DFT results

Q: What does r2SCAN-L give for BeCu2SnSe4 [I-4, tetragonal]?
A: The E_form is -0.44 eV atom⁻¹.

Task: estimate the PET-OMAD-S (machine-learned potential) result for B5P4Sb [Imm2, orthorhombic].
Answer: E_form -0.23 eV atom⁻¹

Task: estimate the HSE06+D3(BJ) result for ScZn3GaSe6 [R3m, rhombohedral].
Answer: E_form -1.00 eV atom⁻¹

Q: What does GGA-PBEsol give for K2CN2 [C2/m, monoclinic]?
A: The E_form is -0.53 eV atom⁻¹.

Q: What does GGA-PBEsol give for Au2Zn [Cmc21]?
A: The minimum optical phonon frequency ω_min at the Γ point (imaginary modes negative) is 35.29 cm⁻¹, the electron-phonon coupling parameter is 0.381 and the electron mean free path at 300 K is 13.23 nm.

Task: estimate the r²SCAN result for PtCu3 [R-3m, rhombohedral] (same cell size and shape as PtNi3).
Answer: calculated energy band gap 0.00 eV
As measured, unstrained PtCu3 (disordered fcc (A1), Fm-3m) has a band gap of 0 eV (metallic, no gap).

Task: estimate the HISS result for Ti3Zn2Ga [P4/mmm, tetragonal].
Answer: average volume per atom 15.3 Å³ per atom

Q: What does WC give for AuInO2 [R-3m]?
A: The average volume per atom is 14.9 Å³ per atom.

Q: What does DD-r2SCANH give for ordered Cs0.5Rb0.5Br [P4/mmm, tetragonal]?
A: The calculated energy band gap is 7.06 eV.

Task: estimate the r²SCAN result for WSn [P6/mmm].
Answer: E_form 0.40 eV atom⁻¹

Task: estimate the GFN1-xTB (tight binding) result for SnSi5 [P3m1] (-1.5% biaxial strain in the (0001) plane).
Answer: E_strained − E_unstrained 5.285 meV atom⁻¹ and avg. in-plane stress (+ = tension) -2.373 GPa

Task: estimate the r²SCAN result for Zr4PdHg [P4/mmm, tetragonal].
Answer: average volume per atom 21.2 Å³ per atom